Simulation summary

Crystal  Space group  Case  Theory  Result
Pt2S3  Pmmn  (001) surface  r²SCAN+rVV10  surface formation energy 0.16 J/m²
Sc<sub>5</sub>ZrCo<sub>4</sub>  P4/mmm, tetragonal  -  r²SCAN+DMFT at 600 K with a fixed double counting, paramagnetic  band gap of the paramagnetic state from DMFT 0.0 eV; ratio of the DMFT effective mass to the band mass 1.20; γ<sub>DMFT</sub> per f.u. 27.3 mJ/(mol K²); max. local √⟨m_z²⟩ (DMFT) 1.39 μ_B; largest long-time local moment (z component, paramagnetic DMFT) 0.30 μ_B
Ti<sub>2</sub>CN  R-3m, rhombohedral  -  DFT (r2SCAN)  total magnetic moment per atom 0.00 Bohr magnetons per atom
Sb<sub>3</sub>O<sub>4</sub>F  P2<sub>1</sub>/c, monoclinic  -  DFT (r2SCAN)  formation energy from the elements -1.60 eV atom⁻¹